{"compound": "gas-phase dissociative electron attachment e⁻ + HfCpCl2 → HfCpCl + Cl⁻", "method": "B2GP-PLYP-D3(BJ)//ωB97X-D3(BJ)", "remark": "not checked against measurements; a ground state's spin is unsure", "reaction threshold energy from thermochemistry at 0 K [eV]": 1.78}
{"compound": "zincblende GaAs", "space_group": "F-43m", "system": "antimony atom occupying a gallium lattice site (SbGa), charge +2, atom: Ga with 4 As at 2.44 to 2.50 Å, 4.1 Å from the defect", "method": "PBEsol ΔSCF on r2SCAN geometries", "remark": "such values missed their lab check, which had only other elements; one k-point can split like atoms by about 0.3 eV", "Ga 2p XPS chemical shift relative to the defect-free host [eV]": 0.49}
{"compound": "a-InZnO (In:Zn = 1:2)", "system": "In atom (neighbours O at 2.06, 2.08, 2.17, 2.20 and 2.22 Å; nearest metal Zn at 2.91 Å; 3.12 Å from the defect) at interstitial H (charge 0; as H on metal; nearest metals Zn at 1.8 Å, Zn at 1.8 Å, In at 3.0 Å, In at 3.1 Å and Zn at 3.2 Å)", "method": "DFT (r2SCAN)", "remark": "a learned potential made the glass; the structure isn't a minimum in HSE06; this form is never the stable one in HSE06", "s-projected atomic spin population (PAW sphere) [electrons]": -0.001, "p-projected spin density integrated over the atomic PAW sphere [electrons]": -0.001, "d component of the site-projected spin magnetisation (PAW sphere) [electrons]": 0.000}
{"compound": "amorphous form of In2O3", "system": "In atom (bonded to 6 O at 2.09 to 2.31 Å), quenched sample no. 3, free of defects", "method": "HSE06 on r2SCAN geometries", "remark": "such values missed their lab check, which had only other elements; a learned potential made the glass", "¹¹⁵In nuclear quadrupole coupling constant (C_Q) [MHz]": 148}
{"compound": "single Al adatom at a close-packed step of Mo(110)", "method": "transition-state theory on r2SCAN+rVV10", "remark": "this method missed its lab check on barriers; the slab's magnetism may be an artefact; the prefactor is assumed, and may be tenfold off", "interlayer mass-transport rate per path, exchange mechanism, downward, at 25 °C [s⁻¹]": 1.8e-06, "interlayer mass-transport rate per path, exchange mechanism, downward, at 100 °C [s⁻¹]": 0.0090, "interlayer mass-transport rate per path, exchange mechanism, downward, at 250 °C [s⁻¹]": 150, "interlayer mass-transport rate per path, exchange mechanism, downward, at 400 °C [s⁻¹]": 31000}
{"compound": "an isolated pair of neutral Ne and Co atoms", "system": "lowest electronic state found, spin-unrestricted", "method": "scalar-relativistic r2SCAN", "remark": "spin-contaminated, so the true ground state's may differ", "number of unpaired electrons (nα − nβ) at r = 1.4 Å": 1}
{"compound": "EtCpH adsorbed on Rh(111)", "system": "EtCpH: 1-ethylcyclopentadiene", "method": "detailed balance with unit sticking on optB88-vdW//rev-vdW-DF2", "remark": "the same calculation in rev-vdW-DF2 missed its lab check on binding energies", "desorption rate constant at 200 °C, log10(k/s⁻¹)": -6.2, "desorption rate constant at 300 °C, log10(k/s⁻¹)": -1.8, "desorption rate constant at 400 °C, log10(k/s⁻¹)": 1.2}
{"compound": "α-cristobalite SiO2(101) slab with single (Q3) silanols at a coverage of 4.9 nm⁻²", "system": "C atom (in C9H17N2Zr; bonded to H, 2 C and Zr; one of 5 alike) of the adsorbed product of the step O-H* + ZrCp(NMe2)3 → O-Zr(C5H5)(NMe2)2* + HNMe2, surface concentration Γ = 0.61 nm⁻²", "method": "PBEsol ΔSCF on r2SCAN+rVV10 geometries", "remark": "not checked against measurements; the product may have lower forms", "core-level C 1s binding-energy shift (relative to C bonded to H, 2 C and Zr in gaseous ZrCp(NMe2)3) [eV]": 0.36}
{"compound": "F-43m phase of GaAs with Sn-for-Ga substitution at 6.25% of the Ga positions (doping level 1.4×10²¹ cm⁻³)", "system": "periodically doped with neutral impurities, r2SCAN cell parameters from before doping, excluding SOC", "method": "TASK on r2SCAN geometries", "remark": "not checked against measurements; the Fermi level is uncertain; the sampled k-points may miss some valleys", "EF − EC [eV]": 0.715}
{"compound": "fcc Al(111) / Si-terminated fluorite NiSi2(111) junction", "system": "from bottom to top, interface supercell of 13:7 surface cells, strain no more than 0.5%, close-packed rows 5° off those of the crystal before", "method": "DFT (r2SCAN)", "remark": "this method missed its lab check; an idealized interface", "work of adhesion of NiSi2 on Al [J/m2]": 1.49}
{"compound": "reaction CHNC(CH3)NC* + O* → CNC(CH3)NC* + OH* on the Ru(0001) surface", "method": "RPBE//rev-vdW-DF2", "remark": "not checked against measurements", "reaction energy at infinite separation of the adsorbed species [eV]": 0.30}
{"compound": "WP2", "space_group": "Cmc21", "method": "r2SCAN+rVV10//rev-vdW-DF2", "remark": "not checked against measurements", "formation free energy at 200 °C with harmonic phonons, referenced to solid W and black phosphorus [eV/atom]": -0.396, "formation free energy at 300 °C with harmonic phonons, referenced to solid W and black phosphorus [eV/atom]": -0.391, "formation free energy at 400 °C with harmonic phonons, referenced to solid W and black phosphorus [eV/atom]": -0.385}
{"compound": "O2 adsorbed on hydroxylated monoclinic HfO2(-111), with 2.3 terminal OH and 2.3 bridging OH per nm²", "system": "coverage 0.76 per nm², intact", "method": "r2SCAN+rVV10", "slab deformation energy [eV]": 0.01, "adsorbate distortion energy [eV]": 0.00, "interaction energy of the deformed adsorbate and surface [eV]": -0.31, "Ec^nl contribution to E_ads [eV]": -0.14, "ΔE_ZPE on adsorption [eV]": 0.03, "highest harmonic wavenumber of the adsorbate [cm^-1]": 1613}
{"compound": "gas-phase reaction HfCl4(py) → HfCl4 + pyridine", "system": "py: pyridine", "method": "a collision-limit estimate on ωB97M(2)//PBE0-D3(BJ)", "remark": "not checked against measurements", "maximum possible log10 k∞ at 200 °C, k∞ in s⁻¹": 6.7, "maximum possible log10 k∞ at 300 °C, k∞ in s⁻¹": 8.7, "maximum possible log10 k∞ at 400 °C, k∞ in s⁻¹": 10.0}
{"compound": "aqueous [Co(C6H4NO2)(H2O)4]⁺", "system": "octahedral, quartet, ligand bound by 1 carboxyl O and 1 ring N; ligand, in any protonation state: picolinate", "method": "B3LYP-D4/C-PCM with no outer waters", "Co–O(carboxyl) bond length [angstrom]": 2.068, "r(Co–N_ring) [angstrom]": 2.101, "d_min(Co–OH2) [angstrom]": 2.134, "largest Co–Ow bond distance [angstrom]": 2.153}
{"compound": "gas-phase reaction Al(EtCp) → Al(CH3) + cyclo[C(CH2)CHCHCHCH]", "method": "CCSD(T)//PBE0-D3(BJ)", "remark": "the same calculation in ωB97M-V missed its lab check on main-group barriers", "enthalpy of activation at 298 K for a single step [kJ/mol]": 264.8}